DFT results

Cu$_2$SmO$_4$ (space group C2/c, #15) by DFT-r2SCAN (remark: 4f moments left out) → magnetic moment per atom 0.00 μB/atom